DFT results

| Crystal | Case | Method | Remark | Result |
|---|---|---|---|---|
| TiN(111) with a complete O monolayer at the would-be N positions and 1/3 ML of H bound to O | Hf atom (bonded to 4 Br, and to O of the surface) of intact adsorbed HfBr4, at a coverage of 1.08/nm² | PBEsol ΔSCF on r2SCAN+rVV10 geometries | its lab check passed, but had no case like this; an idealized termination; its calibration, in a metal, may not carry over; less sure for a transition metal in a compound | binding energy E$_b$ of the hafnium 4f7/2 level with respect to the Fermi energy after calibration to one experimental line 16.47 eV |
| β-Si3N4(0001) with 6.0 NH2 and 6.0 NH per nm² | Hf atom (in Cl2H2HfN; bonded to N and 2 Cl, and to 4 N of the surface) of the adsorbed product of the step N-HfCl3* + NH3 → N-HfCl2(NH2)* + HCl (earlier: HfCl4 binds at N-H and loses Cl as HCl), coverage 0.67 per nm² | HSE06 ΔSCF on r2SCAN+rVV10 geometries | its lab check passed, but had no case like this; its calibration, in a metal, may not carry over; the product may have lower forms; less sure for a transition metal in a compound | Hf 4f7/2 XPS binding energy referred to the vacuum level of the surface before adsorption and calibrated to a single measured peak 19.89 eV |
| silanol-terminated SiO$_2$ (α-cristobalite, (101) face) with 4.9 single ≡Si–OH sites per nm² | Hf atom (in Cl3Hf; bonded to 3 Cl, and to 2 O of the surface) of the adsorbed product of the step O-H* + HfCl4 → O-HfCl3* + HCl, at a coverage of 0.61/nm² | r2SCAN ΔSCF on r2SCAN+rVV10 geometries | its lab check passed, but had no case like this; its calibration, in a metal, may not carry over; the product may have lower forms; less sure for a transition metal in a compound | Hf 4f7/2 XPS binding energy referred to the vacuum level of the surface before adsorption and calibrated to a single measured peak 23.26 eV |
| OH-terminated amorphous HfO$_2$ (6.7 OH nm⁻²) | surface Hf atom (bonded to 6 O, and to O of the adsorbate; 3.7 Å below the adsorbate-free surface's top heavy atom) beside reacted HCHO (turned into CH3O2 (with OH from the slab, on Hf)), at a coverage of 0.84/nm² | HSE06 ΔSCF on r2SCAN+rVV10 geometries | its lab check passed, but had no case like this; one small patch, and a learned potential made the glass; its calibration, in a metal, may not carry over; other products may be lower; less sure for a transition metal in a compound | Hf 4f7/2 XPS binding energy referred to the vacuum level of the surface before adsorption and calibrated to a single measured peak 21.06 eV |
| (110) surface of molybdenum with a 2×1 superstructure of oxygen in threefold hollows at half-monolayer coverage | Hf atom (bonded to 4 N, and to 2 O of the surface) of intact adsorbed Hf(NMe2)4, at a coverage of 0.89/nm² | RPBE ΔSCF on r2SCAN+rVV10 geometries | its lab check passed, but had no case like this; partly dissociated, with a bond stretched by over 18%; its calibration, in a metal, may not carry over; at best metastable, as a reacted form is lower; less sure for a transition metal in a compound | binding energy E$_b$ of the hafnium 4f7/2 level with respect to the Fermi energy after calibration to one experimental line 15.76 eV |
| bare NiAl(110) | Hf atom (bonded to 4 Cl, and to Ni of the surface) of intact adsorbed HfCl4, coverage 1.08 per nm² | PBEsol ΔSCF on r2SCAN+rVV10 geometries | its lab check passed, but had no case like this; its calibration, in a metal, may not carry over; less sure for a transition metal in a compound | binding energy E$_b$ of the hafnium 4f7/2 level with respect to the Fermi energy after calibration to one experimental line 15.77 eV |
| OH-terminated amorphous InGaZnO$_4$ (6.9 OH nm⁻²) | Hf atom (bonded to 3 N and 5 C, and to O of the surface) of intact adsorbed HfCp(NMe2)3, at a coverage of 0.86/nm² | PBEsol ΔSCF on r2SCAN+rVV10 geometries | its lab check passed, but had no case like this; one small patch, and a learned potential made the glass; the surface is metastable, as it has a lower form; its calibration, in a metal, may not carry over; less sure for a transition metal in a compound | Hf 4f7/2 XPS binding energy referred to the vacuum level of the surface before adsorption and calibrated to a single measured peak 20.49 eV |